According to DFT-HSE06, a 2D sheet of TiSSe (uniaxial strain ε_yy = +4%, y in-plane and ⊥ shortest lattice vector) has an E_vac − E_F of 5.36 eV.

According to DFT-HSE06, a 2D sheet of GeSeTe (remark: doubtful: this k-mesh is coarse for a metal) has an E_vac − E_F of 5.33 eV.